First-principles data

Task: estimate the r²SCAN+rVV10 with HSE06 band edges result for a film of YRh2 (110) on CuBS2 (101) (remark: this method failed a lab check: a barrier's change between two metals on one substrate).
Answer: electron injection barrier 1.65 eV and hole injection barrier 1.08 eV

Task: estimate the r²SCAN+rVV10 with HSE06 band edges result for a Ru (0001)/baddeleyite-type ZrO2 (−111) stack.
Answer: electron injection barrier 1.75 eV

Task: estimate the r²SCAN+rVV10 result for P63/mmc Lu(0001) on P-3m1 NiTe2(0001).
Answer: ideal work of separation (W_sep) 2.40 J/m^2, d_min (film–substrate) 2.86 Å and contact potential difference Φ(film) − Φ(substrate) -0.866 eV

Q: What does r2SCAN give for a MoRu electrode on amorphous ZrO2 (remark: a learned potential made the glass)?
A: The metal work function after separation from the dielectric is 4.25 eV and the work of separation with slabs frozen at the interface geometry is 2.79 J/m^2.

Task: estimate the HSE06 + SOC result for the Ge–GaAs0.125P0.625Sb0.25 heterointerface on a (110) GaAs substrate.
Answer: Ev(first layer) - Ev(second layer) 0.481 eV, calculated Eg(first layer) 0.711 eV and calculated Eg(second layer) 1.55 eV

Q: What does r²SCAN+rVV10 give for RbLuO2 (0001) on a hexagonal BN (0001) substrate?
A: The ideal work of separation (W_sep) is 0.199 J/m^2, the d_min (film–substrate) is 3.54 Å and the interfacial dipole is -0.0567 eV.

Task: estimate the r²SCAN+rVV10 result for Ta (100) on a Ba2ZnSb2 (010) substrate (remark: this method failed a lab check: work of separation).
Answer: ideal work of separation (W_sep) 1.22 J/m^2

Q: What does r²SCAN+rVV10 give for TiRu (111) on an Au (111) substrate, coincidence cell 2?
A: The ideal work of separation (W_sep) is 3.45 J/m^2, the d_min (film–substrate) is 2.63 Å and the contact potential difference Φ(film) − Φ(substrate) is -0.970 eV.

Task: estimate the r²SCAN+rVV10 with HSE06 band edges result for a film of Ni3Si (100) on BiOCl (001) (remark: this method failed a lab check: a barrier's change between two metals on one substrate).
Answer: electron injection barrier -0.322 eV and hole injection barrier 3.68 eV

Q: What does r²SCAN+rVV10 give for As (0001) on a PtSn (10-10) substrate?
A: The ideal work of separation (W_sep) is 0.692 J/m^2, the d_min (film–substrate) is 2.50 Å and the contact potential difference Φ(film) − Φ(substrate) is -0.0377 eV.

Task: estimate the r²SCAN+rVV10 with HSE06 band edges result for cubic PbTiO3 (110) deposited on Ag2MoO4 (110).
Answer: Ev(film) - Ev(substrate) 0.268 eV and Ec(film) - Ec(substrate) -0.520 eV

Q: What does a dielectric-dependent hybrid + SOC give for β-Al1.5Ga0.5O3/β-Al0.5Ga1.5O3 on β-Al0.5Ga1.5O3(010) (remark: this method failed a lab check: barrier for holes)?
A: The Ev(first layer) - Ev(second layer) is -0.192 eV.

Q: What does r²SCAN+rVV10 give for Ni3Sn4 (001) on a cubic PbTiO3 (100) substrate?
A: The d_min (film–substrate) is 1.96 Å and the interfacial dipole is 0.496 eV.

Q: What does r²SCAN+rVV10 give for alpha-cadmium diphosphide?
A: The net spin moment is 0.0 μB per atom.

Task: estimate the r²SCAN with HSE06 band edges result for IrNb on amorphous HfO2 (remark: a learned potential made the glass; doubtful).
Answer: hole injection barrier 3.89 eV

Task: estimate the a dielectric-dependent hybrid + SOC result for β-Al0.5Ga1.5O3/β-AlGaO3 on β-AlGaO3(010).
Answer: Ec(second layer) - Ec(first layer) 0.645 eV, calculated Eg(first layer) 5.67 eV and calculated Eg(second layer) 6.41 eV